Simulation summary

- MnFe$_{2}$PtNi$_{4}$ (space group P4/mmm): MACE-MPA-0 (machine-learned potential) second-order elastic constant C$_{44}$ 124.7 GPa, Voigt-Reuss-Hill Poisson ratio ν$_{VRH}$ 0.297, polycrystalline longitudinal elastic wave velocity v$_{l}$ 5.391 km/s, polycrystalline transverse sound velocity 2.895 km/s, θ$_{D}$^el 419.4 K
- SrPdCl$_{6}$ (space group R$\bar{3}$): SevenNet-l3i5 (machine-learned potential) second-order elastic constant C$_{44}$ 7.01 GPa, Voigt-Reuss-Hill Poisson ratio ν$_{VRH}$ 0.390, polycrystalline longitudinal elastic wave velocity v$_{l}$ 2.826 km/s, polycrystalline transverse sound velocity 1.201 km/s, θ$_{D}$^el 135.7 K
- Cs$_{3}$Cl$_{2}$Br (space group P$\bar{6}$m2): PET-OMat-S (machine-learned potential) second-order elastic constant C$_{44}$ 5.27 GPa, Voigt-Reuss-Hill Poisson ratio ν$_{VRH}$ 0.325, polycrystalline longitudinal elastic wave velocity v$_{l}$ 2.294 km/s, polycrystalline transverse sound velocity 1.167 km/s, θ$_{D}$^el 108.5 K
- MoAu$_{8}$ (space group I4/mmm): MACE-MPA-0 (machine-learned potential) (remark: doubtful: it relaxed to a cell whose proportions differ from the given one's by over 8%) second-order elastic constant C$_{44}$ 38.52 GPa, Voigt-Reuss-Hill Poisson ratio ν$_{VRH}$ 0.410, polycrystalline longitudinal elastic wave velocity v$_{l}$ 3.152 km/s, polycrystalline transverse sound velocity 1.230 km/s, θ$_{D}$^el 158.9 K
- SrZn$_{4}$Ge$_{3}$ (space group P4/mmm): MACE-MPA-0 (machine-learned potential) second-order elastic constant C$_{44}$ 27.33 GPa, Voigt-Reuss-Hill Poisson ratio ν$_{VRH}$ 0.336, polycrystalline longitudinal elastic wave velocity v$_{l}$ 3.721 km/s, polycrystalline transverse sound velocity 1.850 km/s, θ$_{D}$^el 228.0 K
- GaB$_{2}$P$_{2}$Sb (space group P3m1): PET-OMAD-S (machine-learned potential) second-order elastic constant C$_{44}$ 62.83 GPa, Voigt-Reuss-Hill Poisson ratio ν$_{VRH}$ 0.240, empirically estimated Vickers hardness 10.04 GPa, polycrystalline longitudinal elastic wave velocity v$_{l}$ 6.459 km/s, polycrystalline transverse sound velocity 3.778 km/s, θ$_{D}$^el 491.5 K
- Y$_{4}$ScP$_{5}$ (space group I4/m): PET-OMat-S (machine-learned potential) second-order elastic constant C$_{44}$ 43.42 GPa, Voigt-Reuss-Hill Poisson ratio ν$_{VRH}$ 0.227, polycrystalline longitudinal elastic wave velocity v$_{l}$ 6.169 km/s, polycrystalline transverse sound velocity 3.664 km/s, θ$_{D}$^el 430.9 K
- CoPt$_{5}$ (space group P4/mmm): MACE-MPA-0 (machine-learned potential) second-order elastic constant C$_{44}$ 78.11 GPa, Voigt-Reuss-Hill Poisson ratio ν$_{VRH}$ 0.371, polycrystalline longitudinal elastic wave velocity v$_{l}$ 4.297 km/s, polycrystalline transverse sound velocity 1.946 km/s, θ$_{D}$^el 264.7 K